compound	space group	case	theory	density of states within about 0.2 eV of the Fermi level [states/eV per atom]
hexagonal Nb4SnC2S	P-6m2, no. 187	(11-20) slab, 8.1 Å slab	r²SCAN+SOC	0.610